First-principles data

* HfO₂ (hafnium(IV) oxide), recoiling O atom, monoclinic baddeleyite structure, axes a < b < c, β = 99°, bonded to 3 Hf, 192-atom cell at 0 K, kicked about 3° off the line of one of its bonds, towards that neighbour, 3° from pointing at a bonded neighbour, 68° from the c axis, on a line that passes 0.1 Å from the Hf atom 2.0 Å ahead: r²SCAN molecular dynamics (remark: this method missed its lab check in oxides; the pseudopotentials are a few % off in the closest collision; from the kinematics of one head-on collision with a free atom) minimum xenon ion kinetic energy to reach the recoil threshold for any stable defect 88.3 eV, threshold electron energy for any lasting knock-on damage 207 keV
* cubic Ge (germanium) (space group Fd-3m), recoiling Ge atom, bonded to 4 Ge, 144-atom cell at 0 K, kicked about 3° off [111], 3° from pointing at a bonded neighbour, on a line that passes 0.1 Å from the Ge atom 2.5 Å ahead: r²SCAN molecular dynamics (remark: not checked against measurements; from the kinematics of one head-on collision with a free atom) minimum xenon ion kinetic energy to reach the recoil threshold for any stable defect 12.4 eV, threshold electron energy for any lasting knock-on damage 293 keV
* Si₃N₄ (trisilicon tetranitride), recoiling Si atom, β-Si3N4 structure, bonded to 4 N, 182-atom cell at 0 K, kicked along [0.18 -0.36 0.18 -1], 49° from pointing at a bonded neighbour, on a line that passes 0.8 Å from the Si atom 4.1 Å ahead: r²SCAN molecular dynamics (remark: not checked against measurements; from the kinematics of one head-on collision with a free atom) minimum xenon ion kinetic energy to reach the recoil threshold for any stable defect 111 eV, threshold electron energy for any lasting knock-on damage 540 keV